| Compound | Case | Theory | Remark | Result |
|---|---|---|---|---|
| amorphous SiO2 surface bearing 4.1 OH per square nanometer | etch step (*O)2Si(OH)2 + H2O(g) → (*O)Si(OH)3 + *OH (H2O breaking the Si-O back bond, with a neighbouring group of the surface as the proton's relay; once the site has reacted with 1 H2O), at the Si that starts bonded to O at 1.61, O at 1.63, O at 1.63 and O at 1.63 Å, whose 1.63 Å bond breaks, 1.45 nm² cell | r²SCAN+rVV10 | one patch of a glass that a learned potential made; one site of one small amorphous model; the surface is metastable, as it has a lower form; charges from the smooth valence density | partial charge (Bader) on the reacting silicon at the transition state 3.24 e |
| monoclinic (P21/c) ZrO2 with Al on 3.12% and Y on 3.12% of cation sites and compensating vacancies on 1.56% of O sites | stress-free, one quasi-random Zr30AlYO63 cell | r²SCAN+rVV10 | - | effective coordination number of aluminum 4.9; mean Al bond length 1.906 Å; effective coordination number of zirconium 6.6; mean Zr bond length 2.139 Å; effective coordination number of yttrium 6.8; mean Y bond length 2.259 Å |
| pristine W(110) | reaction Ru(PhEt)(Et-chd) → C16H21Ru* + H* (by C-H scission; Ru(PhEt)(Et-chd) = (1-ethyl-1,4-cyclohexadiene)(ethylbenzene)ruthenium), 1.13 nm² cell | r²SCAN+rVV10 | crowded by its periodic images | Bader net atomic charge of the reacting W at the saddle point 0.39 e; Bader net atomic charge of the reacting C at the saddle point -0.42 e; Bader net atomic charge of the reacting H at the saddle point -0.14 e |
| gaseous Y(NH2) | name: amidoyttrium | ωB97M-V//ωB97X-D3(BJ) | - | cation energy change on optimisation from the neutral molecule's geometry -0.03 eV |
| the reaction CH2C(CH)NCH* → CHC(CH)NCH* + H* on Si-terminated CoSi2(111) | - | rev-vdW-DF2 | - | carbon-hydrogen distance in the activated complex (bond being broken) 1.68 Å; ν‡ (magnitude of the imaginary frequency, fixed slab) 789 cm^-1; net adsorbate charge at the transition state from Bader analysis -2.08 e; zero-point vibrational energy correction to the forward reaction barrier -0.18 eV |
| Ru(0001), with a full layer of H in fcc hollows | surface Ru atom (bonded to 2 H and 9 Ru, and to C of the adsorbate; 0.1 Å above the adsorbate-free surface's top heavy atom) beside reacted C2H2 (turned into C2H3 (with H from the slab, on Ru)), coverage 0.99 per nm² | r²SCAN ΔSCF on r²SCAN+rVV10 geometries | other products may be lower | binding energy Eb of the ruthenium 3d5/2 level with respect to the Fermi energy after calibration to one experimental line 280.02 eV; ruthenium 3d5/2 core-electron binding energy shift (ΔCEBE) from the same level in the substrate 0.02 eV; Ru 3d5/2 initial-state shift vs. the substrate line -0.01 eV; final-state term of ΔEB(Ru 3d5/2) relative to the substrate peak 0.03 eV |
| a-InGaZnO (In:Ga:Zn = 2:3:1) | In atom (neighbours O at 2.09, 2.13, 2.15, 2.24, 2.26 and 2.31 Å; nearest metal In at 3.25 Å; 3.88 Å from the defect) at an O vacancy (charge +1; the missing O was bonded to 1 In, 1 Ga and 1 Zn; nearest metals Ga at 1.7 Å, Zn at 2.0 Å, In at 2.1 Å, In at 3.2 Å and Zn at 3.5 Å) | LAK on r²SCAN geometries | a learned potential made the glass; this form is never the stable one in HSE06 | s contribution to the local spin moment in the PAW sphere 0.002 electrons; p component of the local spin magnetization in the PAW sphere 0.002 electrons; spin-up minus spin-down d occupation in the atom's PAW sphere 0.001 electrons |
| gas-phase reaction CH3Cl → CH3 + Cl | - | r²SCAN+rVV10//PBE0-D3(BJ) | - | reaction enthalpy at 298 K 335.9 kJ/mol |
| H interstitial in amorphous In-Sn-O (In:Sn = 9:1) | 153-atom sample no. 5 | r2SCAN meta-GGA | a learned potential made the glass; the activation energy is too high, to judge by measurements | Em (long-range, from the deepest site), q = +1 1.18 eV |
| wurtzite GaN co-doped with Zn on 2.08% of cation sites and O on 2.08% of anion sites | stress-free, one quasi-random Ga47ZnN47O cell, single domain | DFT-LDA | the same calculation in r2SCAN+rVV10 missed its lab check | piezoelectric strain constant d33 2.8 pm/V; piezoelectric strain constant d31 -1.5 pm/V; piezoelectric strain constant d15 -3.4 pm/V; d33,f of a substrate-clamped film along the c axis 2.03 pm/V |
| an O vacancy holding two H in amorphous In-Zn oxide (In:Zn = 2:1) | mean over sites | HSE06 (relaxed in HSE06) | a learned potential made the glass; not checked against measurements | energy of reaction per H for incorporation of H from H2 gas into the vacancy, q = 0 before and 0 after filling, EF at CBM (negative = exothermic) 0.20 eV |
| reactant complex of the gas-phase abstraction Ni(dmap)2 + OH → Ni(CH3N(CH3)CH2CH(CH2)O)(dmap) + H2O | doublet; dmap: 1-dimethylamino-2-propoxide | r²SCAN-D4//ωB97X-D3(BJ) | not checked against measurements | relative enthalpy at 298 K (vs. separated reactants) -186.3 kJ/mol |